First-principles data

At the r²SCAN + T-matrix level, As_B in zinc-blende boron nitride (neutral charge state) (remark: not checked against measurements) shows a lowest phonon scattering resonance frequency (sharp or broad) from phase-shift analysis of 6.7 THz.

According to PBEsol (partly with r²SCAN force constants) + T-matrix and Boltzmann transport, interstitial Cr in zinc-blende GaAs (F-43m) (charge +1, 5 unpaired electrons, no free-carrier scattering) (remark: the same calculation in r2SCAN missed its lab check on dopants that give free carriers; the defect's scattering is probably a little low; leaves out scattering by the defect's spin or reorientation) has a phonon thermal conductivity at 300 K and a defect density of 1 × 10¹⁷ cm⁻³ of 35.9 W/(m·K), a phonon thermal conductivity at 300 K and a defect density of 1 × 10¹⁸ cm⁻³ of 35.5 W/(m·K), a lattice thermal conductivity at 300 K for a defect concentration of 1 × 10¹⁹ cm⁻³ of 32.3 W/(m·K), a phononic thermal conductivity at 300 K with 1 × 10²⁰ defects per cubic centimeter of 21.7 W/(m·K) and a phonon thermal conductivity at 300 K and a defect density of 1 × 10²¹ cm⁻³ of 9.75 W/(m·K).

According to ωB97X-D3(BJ), the product complex of the gas-phase ligand exchange Hf(N(CH3)2)4 + Al(CH3)2Cl → Hf(N(CH3)2)3Cl + Al(N(CH3)2)(CH3)2 (spin singlet) has a molar entropy at 298 K and 1 bar referenced to the isolated reactants of -247.1 J/(mol K), a N···Al separation in the additional bonding contact between the reactants of 1.94 angstrom, a N-Al MBO (additional reactant–reactant bond) of 0.55 and a Hirshfeld charge of the first reactant fragment of 0.29 e.

According to rev-vdW-DF2, an ordered monolayer of the carboxylic acid C7HF5O2 (R-COOH → RCOO* + H*, R = pentafluorophenyl, H* on a surface anion) on pristine (001) facet of monoclinic-phase HfO₂ (coverage 3.79 molecules nm⁻², 2 per surface cell) (remark: this kind of calculation missed its lab check; includes a rearrangement of the surface) has a monolayer thickness (top atom of the uncoated surface to top atom of the molecules, excluding H) of 6.1 angstrom.

According to ωB97X-D3(BJ), the product complex of the gas-phase ligand exchange Rh(hfac)(CO)2 + AlH(CH3)2 → RhH(CO)2 + Al(hfac)(CH3)2 (singlet; hfac: hexafluoroacetylacetonate) has a distance between the Rh and O atoms whose bond is broken in the reaction of 3.24 angstrom, a bond order (Mayer) of the Rh–O bond broken on going from reactants to products of 0.00, a distance between the Al and H atoms whose bond is broken in the reaction of 1.93 angstrom, a bond order (Mayer) of the Al–H bond broken on going from reactants to products of 0.28, a distance between the Rh and H atoms that become bonded in the reaction of 1.64 angstrom and a MBO(Rh–H) for the bond formed during the reaction of 0.64.

At the r²SCAN+rVV10 level, the etch step *Al + *OH + HF(g) → *Al-F + H2O(g) (HF turning OH into H2O) on α-Al₂O₃(1-102) covered by 4.1 terminal OH and 4.1 bridging OH groups per nm² (in-plane cell area of 1.22 nm²) (remark: not checked against measurements; no saddle was found) shows an activation energy relative to the start of the reaction path of 0.00 eV.

According to r2SCAN meta-GGA, an O atom (bonded to 4 Zn; 3.46 Å from the defect) at an O vacancy (charge 0; the missing O was bonded to 1 In and 2 Zn; nearest metals In at 1.3 Å, Zn at 1.7 Å, Zn at 2.7 Å, Zn at 2.8 Å and Zn at 3.2 Å) in a-In–Ga–Zn–O with cation ratio In:Ga:Zn = 5:1:6 (remark: not checked against measurements; a learned potential made the glass; includes a lasting rearrangement of the glass; with the core hole its sign may differ) has an initial-state O 1s core-level binding energy shift relative to the O average in the defect-free film of -0.09 eV and a defect-induced initial-state shift in the O 1s binding energy of the same atom of -0.16 eV.

At the PBEsol with a finer k-mesh on r²SCAN+rVV10 geometries level, a ferroelectric Pca2_1 Hf₀.₅Zr₀.₅O₂(001) film sandwiched between Ta-terminated TaN(111) electrodes under short-circuit conditions (8 cation planes thick, ordered alloy, rock-salt TaN strained to fit the film, abrupt single-domain model, polarization counted from cubic fluorite, with 1/2 O added and 1/2 H added for each outermost cation at its top interface, polarized toward the top interface) (remark: not checked against measurements; an electrode reconstructed; an electrode reconstructed in the reference capacitor; includes any change in the interface's reconstruction) shows an interfacial OH formation energy relative to the stoichiometric interface, with O₂ and H₂ at 0 K and no corrections of -5.00 eV per OH added.

At the r2SCAN meta-GGA level, cleavage through a sheet of Cu on Ru sites in the (0001) plane of elemental ruthenium (Ru) (P6₃/mmc, No. 194) (5.26 Cu atoms/nm² (1 per 3 primitive surface cells), charge-neutral supercell, cleaved between atomic layers 2.13 Å apart, Cu on the relaxed cleavage surface) shows an E_vac − EF (of the face with Cu) of 4.88 eV.

At the r²SCAN+rVV10//rev-vdW-DF2 level, the reaction IrF6* + B* → IrF5* + BF* on Ir(111) precovered with 21.3 B per nm² (1.03 nm² cell) (remark: the same calculation in rev-vdW-DF2 missed its lab check on clean surfaces' barriers; the surface itself rearranges; the search may have missed a lower arrangement of the layer; the clean surface's value is doubtful; the barrier may be too low, as DFT didn't follow the whole path; only an estimate, as no saddle converged; it binds differently on the clean surface) shows a ΔΔE_TS (covered − clean, each vs. gas phase) of -1.11 eV.

According to rev-vdW-DF2, the reaction SiH2I2* → SiH2I* + I* on Ni/Si-terminated NiSi(111) precovered with 8.6 CO per nm² (1.16 nm² cell) (remark: this method missed its lab check on clean surfaces' barriers; the surface itself rearranges; it may split as it lands; the layer rearranges into a higher form than its reference, and a lower one may exist) has a forward activation barrier from the adsorbed reactant of 1.99 eV.

According to DD-PBE0 on HSE06 geometries, Hf on Al's site next to Sc on Al's site in wurtzite AlN (P63mc) (charge -1, spin 1, about Cs symmetry) has a total net spin on aluminum atoms of 0.34 electrons, a total net spin on hafnium atoms of 0.65 electrons, a total net spin on nitrogen atoms of 0.46 electrons and a total net spin on scandium atoms of 0.55 electrons.

At the transition-state theory on RPBE//r²SCAN+rVV10 level, the etch step *Ga + *NH2 + HF(g) + H2O(g) → *Ga-F + H2O(g) + NH3(g) (HF turning NH2 into NH3, with H2O as the proton's relay) on (0001)-oriented GaN whose top Ga sites are 75% NH₂-covered and otherwise NH₃-covered (cell area 1.05 nm²) (remark: not checked against measurements; the polar slab has an unscreened field) shows a lg(k/s⁻¹) at 25 °C, reactant state an intermediate of -16.9, a lg(k/s⁻¹) at 250 °C, reactant state an intermediate of -3.8 and a lg(k/s⁻¹) at 600 °C, reactant state an intermediate of 3.1.

At the r2SCAN meta-GGA level, an O atom (bonded to 2 In and 1 Ga; 2.91 Å from the defect) at an O vacancy (charge 0; the missing O was bonded to 3 Ga; nearest metals Ga at 1.5 Å, In at 2.2 Å, Ga at 2.8 Å, Ga at 2.9 Å and Ga at 3.4 Å) in indium gallium oxide (amorphous, 1 In per 2 Ga) (remark: such values missed their lab check; a learned potential made the glass) shows a ¹⁷O quadrupolar coupling constant C_Q of -3.73 MHz and an EFG tensor asymmetry of 0.57.

At the PBEsol on rescaled r²SCAN geometries level, one additional S atom incorporated in an amorphous MoN matrix (over-cell mean, most stable site occupation 0.5 in equilibrium with triplet S₂ treated as an ideal gas) (remark: not checked against measurements; a most stable site has a host atom moved to another place, and a lower one may have been missed; a cell of the glass isn't fully settled; a learned potential made the glass) shows a decadic logarithm of the 25 °C gas pressure in bars of -46.8, a decadic logarithm of the 100 °C gas pressure in bars of -35.4 and a decadic logarithm of the 400 °C gas pressure in bars of -15.3.

At the TASK level, an O vacancy with added NH near the interface of orthorhombic Hf₀.₅Zr₀.₅O₂(100) on amorphous SiO₂ (at a depth of 0.3 Å in orthorhombic Hf₀.₅Zr₀.₅O₂, measured from interface 1) (remark: one site in one model; the passivant doesn't stay bonded at the defect; the defect moves or rebonds away from this site; includes a wider rearrangement of the stack; its depth differs with its charge; the same calculation in HSE06 missed its lab check) shows a CTL (+5/+4) relative to the o-Hf₀.₅Zr₀.₅O₂ VBM of 1.22 eV and a CTL (+4/0) relative to the o-Hf₀.₅Zr₀.₅O₂ VBM of 1.19 eV.